DFT results

With vdW-DF2, we obtain for Sc₄In₂GaN₇ (I4mm) (remark: doubtful: it includes the strain energy of another functional's geometry) a heat of formation of -1.12 eV/atom.
Calculations on ordered Pt₂CdIn₀.₅Ga₀.₅ (P4/mmm) with PET-MAD-S 1.6 (machine-learned potential) yield a heat of formation of -0.49 eV/atom.